Computed values

1. amorphous indium gallium zinc oxide with an atomic ratio of In:Ga:Zn = 1:1:4, O atom (bonded to 1 In, 1 Ga and 2 Zn; 3.58 Å from the defect) at interstitial H (charge -1; as a hydroxyl; nearest metals Zn at 2.4 Å, Zn at 2.4 Å, Ga at 3.1 Å, In at 3.4 Å and Ga at 3.4 Å): HSE06 on r2SCAN geometries (remark: such values missed their lab check; a learned potential made the glass; metals trap two of the electrons, and in HSE06 such forms are almost never as stable as charge +1) ¹⁷O quadrupolar coupling constant C_Q -2.72 MHz
2. HfBi2 (space group Pnnm), r2SCAN-relaxed structure, c < a < b: r2SCAN + spin-orbit coupling (remark: without dispersion, so weakly bound layers or chains may lie too far apart) product of bulk resistivity and electron mean free path for current along a, with constant mean free path 151 ×10⁻¹⁶ Ω m², ρ₀λ product along b (constant mean free path approximation) 70.1 ×10⁻¹⁶ Ω m², product of bulk resistivity and electron mean free path for current along c, with constant mean free path 71.9 ×10⁻¹⁶ Ω m², ρ×λ figure of merit (constant mean free path, from the isotropic average of the conductivity tensor) 86.3 ×10⁻¹⁶ Ω m²
3. bare (111) face of copper, reaction Hthd → thd* + H* (by O-H scission; Hthd = 2,2,6,6-tetramethyl-3,5-heptanedione (enol)), 1.48 nm² supercell: rev-vdW-DF2//r2SCAN+rVV10 (remark: r2SCAN+rVV10 missed its lab check on barriers) surface reaction barrier starting from the adsorbed state 1.14 eV, transition-state energy referenced to the reactants at infinite separation 0.45 eV
4. amorphous SiO2 with 4.1 OH/nm², reaction O-H* + MoO2Cl2 → O-MoO2Cl* + HCl at a full inhibitor layer of dichlorodimethylsilane (bound by SiMe2Cl2 + H* → SiC2H6Cl* + HCl; 2.8 per nm²), 1.45 nm² supercell: rev-vdW-DF2//r2SCAN+rVV10 (remark: not checked against measurements; one patch of a glass that a learned potential made; the slab has a lower form) transition-state energy referenced to the reactants at infinite separation 0.57 eV, surface reaction barrier starting from the adsorbed state 0.94 eV, ΔE_r for forming the adsorbed products from the non-interacting reactants 0.38 eV, overall energy change of reaction from isolated reactants to isolated products 0.39 eV